Computed values

With r2SCAN meta-GGA, we obtain for BaLaCuSi₃ (space group Fmmm) a nearest neighbours (Cu–Si) of 2.34 Å, a nearest neighbours (Si–Si) of 2.35 Å, a nearest neighbours (La–Si) of 3.25 Å and a nearest neighbours (Ba–Cu) of 3.34 Å.

Calculations on Sr₉Bi₃N₂ (space group P3̄m1) with r2SCAN+rVV10 yield a nearest neighbours (Sr–N) of 2.51 Å and a nearest neighbours (Sr–Bi) of 3.70 Å.

Calculations on MnO2 (space group R-3m) with r2SCAN+U+rVV10 yield a nearest neighbours (Mn–O) of 1.90 Å.

Calculations on VCo₆Ga₅ (space group Cmmm) with r2SCAN meta-GGA yield a nearest neighbours (Co–Ga) of 2.45 Å and a nearest neighbours (V–Co) of 2.46 Å.

With r2SCAN+rVV10, we obtain for Rb2PbBr3Cl (space group Immm) a nearest neighbours (Pb–Cl) of 2.79 Å, a nearest neighbours (Pb–Br) of 2.90 Å and a nearest neighbours (Rb–Br) of 3.32 Å.

Calculations on Rb2Si4O9 (space group P63/m) with r2SCAN meta-GGA yield a nearest neighbours (Si–O) of 1.60 Å and a nearest neighbours (Rb–O) of 2.93 Å.

With r2SCAN+rVV10, we obtain for CoTi₄Te₈ (space group C2/m) a nearest neighbours (Co–Te) of 2.69 Å and a nearest neighbours (Ti–Te) of 2.73 Å.

Calculations on type-II clathrate CsNa₂Si₁₇ with r2SCAN meta-GGA yield a nearest neighbours (Si–Si) of 2.36 Å, a nearest neighbours (Na–Si) of 3.20 Å and a nearest neighbours (Cs–Si) of 3.95 Å.

Calculations on Hf₂Al₆Si (space group C2/m) with r2SCAN meta-GGA yield a nearest neighbours (Hf–Si) of 2.63 Å and a nearest neighbours (Al–Al) of 2.65 Å.

With r2SCAN meta-GGA, we obtain for SrMgAu₂Si (space group I4̄m2) a nearest neighbours (Au–Si) of 2.61 Å, a nearest neighbours (Mg–Au) of 2.61 Å and a nearest neighbours (Sr–Au) of 3.40 Å.

With r2SCAN+rVV10, we obtain for NaLiCu2I4 (space group I-42m) a nearest neighbours (Cu–I) of 2.62 Å, a nearest neighbours (Li–I) of 2.74 Å and a nearest neighbours (Na–I) of 2.97 Å.

Calculations on HfZrCoCu (space group F-43m) with r2SCAN meta-GGA yield a nearest neighbours (Hf–Co) of 2.79 Å, a nearest neighbours (Hf–Cu) of 2.79 Å and a nearest neighbours (Zr–Co) of 2.79 Å.

Calculations on CaMg5Bi4 (space group P-3m1) with r2SCAN+rVV10 yield a nearest neighbours (Mg–Bi) of 2.90 Å and a nearest neighbours (Ca–Bi) of 3.28 Å.

Calculations on Ca8ZnGa2 (space group C2/m) with r2SCAN meta-GGA yield a nearest neighbours (Ca–Ga) of 3.05 Å and a nearest neighbours (Ca–Zn) of 3.20 Å.

With r2SCAN meta-GGA, we obtain for Rb₂K₃TlF₆ (space group C2/m) a nearest neighbours (K–F) of 2.67 Å, a nearest neighbours (Tl–F) of 2.77 Å and a nearest neighbours (Rb–F) of 2.78 Å.

With r2SCAN meta-GGA, we obtain for DyBe13 (space group Fm-3c) a nearest neighbours (Be–Be) of 2.14 Å and a nearest neighbours (Dy–Be) of 2.99 Å.